Simulation summary

TiNb2Mn3 (P4/mmm) | PET-OMat-S (machine-learned potential) | arithmetic mean of the Voigt and Reuss shear moduli: 78.99 GPa | Hill-averaged Young's modulus: 208.3 GPa | second-order elastic constant C11: 359.1 GPa | second-order elastic constant C12: 110.0 GPa | second-order elastic constant C13: 106.6 GPa | second-order elastic constant C33: 358.8 GPa
CsFe2Se3 (No. 63), (110) slab, 22.1 Å film | r2SCAN | near-Fermi-level density of states (DOS, window half-width ≈ 0.2 eV): 0.442 states/eV per atom | DOS spin polarization near EF: 89.15 % | largest single-site spin moment (m_max): 2.338 μ_B
Li2RaGeSe4 (I-42m), (100) surface, 10.5 Å film | HSE06 | E_vac − E_CBM: 3.65 eV
AuAgSn2 (No. 11), (010) slab, 6.5 Å film | sX-LDA (remark: doubtful: it includes the strain energy of another functional's geometry) | γ_surf: 0.67 J/m2
Ca2Pd4Ga3Sb (No. 115), neutral missing Ga atom (4-fold site), 30-atom cell | mBEEF | near-Fermi-level density of states (DOS, window half-width ≈ 0.4 eV): 0.448 states/eV per atom
ZrTa2SiC4 (No. 156) | PBEsol | second-order elastic constant C33: 249.7 GPa | second-order elastic constant C44: 41.68 GPa | ν_VRH: 0.363 | vL (polycrystal): 5.701 km s⁻¹ | transverse wave speed cT in a polycrystalline solid: 2.644 km s⁻¹ | Debye temperature from elastic constants: 372.9 K
Sr5MgIn4 (P4/mmm), (110) surface, 5.7 Å film | SCAN+rVV10 (remark: doubtful: it includes the strain energy of another functional's geometry) | γ_surf: 0.65 J/m2
ordered Sn0.75Ge0.25O2 (No. 8), neutral Ge self-interstitial, 36-atom cell, from the pure elements | r²SCAN+D3(BJ) (remark: doubtful: it includes the strain energy of another functional's geometry) | E_f: 1.37 eV
ordered ZnSe0.25S0.5Te0.25 (No. 82) | HSE06 | mean atomic volume: 22.8 Å³ per atom
Mg2Y2Cu (Ibam) | r2SCAN | calculated bandgap: 0.00 eV
SnPt4Se10 (No. 164), Pb substituting for Sn, 1 in 4 | GFN1-xTB (tight binding) | near-Fermi-level density of states (DOS, window half-width ≈ 0.4 eV): 0.277 states/eV per atom
GaBAs2 (P3m1), (11-20) surface, 7.3 Å film | HSE06 | E_vac − E_CBM: 3.91 eV
ordered InSe0.5S0.5 (No. 186), freestanding sheet, 2 layers | rVV10 | ionization potential (IP): 5.87 eV
Au5In2 (No. 15) | PBEsol (remark: without LO-TO splitting) | maximum zone-center phonon frequency (no LO-TO splitting): 157 cm⁻¹
MgY2Au (No. 123) | r²SCAN+D3(BJ)-ATM | heat of formation: -0.53 eV atom⁻¹
Sc5Se8 (No. 12), neutral missing Sc atom (site 3 of 3), 26-atom cell | r2SCAN (remark: doubtful: the cell, or its vacuum, may be too small for this result) | average outward breathing displacement of the defect's nearest neighbours: 0.121 Å | largest displacement of a host atom: 0.823 Å
Ba3LaO4 (No. 139), (100) slab, 5.4 Å film | r²SCAN+D4 | near-Fermi-level density of states (DOS, window half-width ≈ 0.2 eV): 0.404 states/eV per atom
SrO2 (No. 71) | HSE06 | calculated minimum vertical band gap: 4.426 eV
ordered Ga0.625Al0.375As (No. 160), Pb substituting for Al (site 2 of 3), 1 in 9 | HSE06 | calculated energy separation between the highest filled and lowest empty states: 0.000 eV | largest single-site spin moment (m_max): 0.103 μ_B
In5SnSb3Te (No. 1), neutral Sb antisite on the In site (site 4 of 5), 30-atom cell | rev-vdW-DF2 | calculated energy separation between the highest filled and lowest empty states: 0.196 eV
L12 CoPt3, Re substituting for Co, 1 in 8 | N12 | near-Fermi-level density of states (DOS, window half-width ≈ 0.4 eV): 1.327 states/eV per atom | DOS spin polarization near EF: -37.81 % | total magnetization of the cell: 19.25 μ_B | largest single-site spin moment (m_max): 1.887 μ_B
L12 TiPd3, Mn substituting for Ti, 1 in 8 | PET-OMat-S (machine-learned potential) | substitutional energy: 1.18 eV
Nb2Co2GaSb (No. 122), vanadium substituting for Nb, 1 in 8 | PBE0 | calculated largest eigenvalue gap in the neighborhood of the Fermi level: 1.867 eV | calculated energy separation between the highest filled and lowest empty states: 1.867 eV
rutile GeO2, Te substituting for O, 1 in 32 | r2SCAN | calculated largest eigenvalue gap in the neighborhood of the Fermi level: 0.920 eV | calculated energy separation between the highest filled and lowest empty states: 0.920 eV [experiment: undoped GeO2 (rutile, P42/mnm): optical gap 5.35 eV (direct-allowed transition)]
Ba2ZnAsSb (No. 11), (010) slab, 11.5 Å film | HISS | calculated bandgap: 1.35 eV
Y6P5As (C2/m), (010) surface, 11.9 Å film | HSE06 (remark: doubtful: it includes the strain energy of another functional's geometry) | γ_surf: 1.60 J/m2
K2TlInAu4I8 (No. 16) | HSE06 | mass density: 5.498 g cm⁻³ | ⟨dNN⟩: 2.828 Å | length of lattice vector a: 8.546 Å | lattice constant b: 8.652 Å | lattice constant c: 8.988 Å | mean Tl–neighbor distance (14 nearest neighbors): 4.134 Å
TaRuO4 (No. 109) | PBEsol+DMFT | max. long-lived d moment (PM state): 0.809 μ_B | maximum short-time (τ = 0) d-shell moment: 1.440 μ_B
scheelite-type BaWO4 (No. 88), Cu substituting for W, 12.5% Cu | r2SCAN | total magnetization of the cell: 5 μ_B | largest single-site spin moment (m_max): 1.109 μ_B
La2PtCuGe4 (No. 38), (010) slab, 10.9 Å film | r2SCAN | near-Fermi-level density of states (DOS, window half-width ≈ 0.2 eV): 0.416 states/eV per atom
Zr3VC2 (No. 194), neutral missing C atom, 36-atom cell | PBEsol+DMFT (remark: not the ground state; doubtful: the cells may differ in a second way, such as a distortion that only some of them made, so their differences needn't come from the stated change) | max. long-lived d moment (PM state): 1.887 μ_B | maximum short-time (τ = 0) d-shell moment: 2.626 μ_B
K2RuBr6 (No. 12), (001) slab, 11.8 Å film | HSE06 | ionization potential (IP): 6.65 eV